Crystal  Symmetry  System  Functional  Remark  Isotropic ³³S hyperfine constant [MHz]  Dipolar part T of the ³³S hyperfine tensor (A∥ = A$_{iso}$ + 2T) [MHz]
4H-SiC  P63mc  B on C's site next to S on C's site, 4H polytype, charge 0, spin 1/2, on the hexagonal site of C and the quasi-cubic site of C, about C1 symmetry, nucleus: S with 4 Si at 2.16 to 2.28 Å, part of the defect, 2.28 Å from the atom with the most spin  PBEsol on HSE06 geometries  probably depends on the cell's size; the isotropic part lacks core polarization  51.6  1.51